Simulation summary

Calculations on lead bismuth iridium oxide (Pb2BiIrO8) (#65) with DFT-r2SCAN yield a dNN(Ir–O) of 1.95 angstrom, a dNN(Bi–O) of 2.18 angstrom and a dNN(Pb–O) of 2.18 angstrom.

With r²SCAN+U, we obtain for Ca4Ni3CoSi8O24 (#3) a dNN(Si–O) of 1.59 angstrom, a dNN(Ni–O) of 2.06 angstrom, a dNN(Co–O) of 2.08 angstrom and a dNN(Ca–O) of 2.33 angstrom.